Simulation summary

Formula	Case	Method	Remark	Result
slab model of the orthorhombic Pca21 HfO2 (111) surface (free-standing, 5 cation layers)	polar axis c, with 2 H2O taken up on each face per 45 Å² cell	r2SCAN+rVV10	not checked against measurements; includes the effect of the field from its faces' net charge	surface excess energy per unit area relative to the parent crystal and gaseous H2O at 0 K, averaged over both sides 0.638 J/m²; excess energy over the bulk monoclinic (P21/c) polymorph and free H2O molecules at 0 K 223.5 meV per cation
slab model of the orthorhombic Pca21 ZrO2 (001) surface (free-standing, 8 cation layers)	polar axis c, with 2 H2O taken up on each face per 27 Å² cell, faces named by its polarization as cut	r2SCAN+rVV10	not checked against measurements; the film left that phase as it relaxed, and what it became depends on the search	surface excess energy per unit area relative to the parent crystal and gaseous H2O at 0 K, averaged over both sides -0.074 J/m²; excess energy over the bulk monoclinic (P21/c) polymorph and free H2O molecules at 0 K 19.2 meV per cation
unsupported 6-cation-layer Hf0.5Zr0.5O2 (001) slab cleaved from the tetragonal P42/nmc phase	indexed on a 3.6 × 3.6 × 5.2 Å cell, Hf and Zr in alternate planes, with 1 × (O replaced by 2 F) on each face per 26 Å² cell	PBEsol on r2SCAN+rVV10 geometries	not checked against measurements; the film left that phase as it relaxed, and what it became depends on the search	surface excess energy per unit area, averaged over the top and bottom surfaces and referenced to the crystal and free HF and H2O at 0 K -0.301 J/m²; excess energy over the bulk monoclinic (P21/c) polymorph and free HF and H2O molecules at 0 K 26.3 meV per cation; reaction energy relative to the bare film per O replaced by 2 F, consuming HF and releasing H2O (negative if favorable) -2.714 eV; unsigned vacuum potential jump ΔV_vac between opposite faces 0.00 eV